At the DFT-LDA level, the (100) surface of beta-GaAlO3 (C2/m) (6.0 Å film) (remark: doubtful: it includes the strain energy of another functional's geometry) shows a surface formation energy of 0.72 J m-2. According to DFT-LDA, a neutral Zn vacancy (site 5 of 6) in Zn3S2Se (Cm) (36-atom cell, from the pure elements) (remark: doubtful: it includes the strain energy of another functional's geometry) has an E$_{f}$ of 3.83 eV. According to HSE06@PBE, a (001)-oriented rock-salt zinc oxide surface (Fm-3m) (14.9 Å thick film) has a CBM depth below vacuum of 3.96 eV. Experiment gives ZnO (P63mc) an electron affinity of 4.5 eV. According to GGA-PBEsol, a (001)-oriented surface of titanium nitride (TiN) (4.2 Å thick film) has a mean nearest-neighbour distance of 2.037 angstrom, a film thickness t from the outermost nuclear positions of 2.171 angstrom and a shortest nearest-neighbor distance of 2.037 angstrom. According to r²SCAN, N at the O position (site 1 of 3) in orthorhombic SnTi$_{3}$O$_{8}$ (Immm) (N doping level: 3.12%) has a total spin moment per cell of 1 μB and a highest spin magnetic moment among all atomic sites of 0.653 μB. According to LAK, monoclinic ordered Sn$_{0.5}$Ge$_{0.5}$Te$_{0.5}$Se$_{0.5}$ (Cm) (remark: doubtful: it includes the strain energy of another functional's geometry) has a formation energy referenced to the Cm phases of SnGeTe$_{2}$ and SnGeSe$_{2}$ of 6.818 meV/atom. According to PET-OMAD-S (machine-learned potential), monoclinic Al$_{9}$Nb$_{2}$Ti (C2/m) has an incompressibility of 110 GPa. At the RPBE level, neutral interstitial F in rhombohedral Zr$_{3}$Si$_{3}$N$_{8}$ (R3) (28-site supercell) shows a total spin moment per cell of 1 μB and a highest spin magnetic moment among all atomic sites of 0.367 μB.